First-principles data

Mg2SnO4 in C2/m, +1.5% uniaxial strain along [100], other dimensions held
functional: PBEsol
hole mass (harmonic mean over directions): 2.433 m_e
energy relative to the unstrained cell: 1.357 meV/atom
uniaxial stress, positive in tension: 2.901 GPa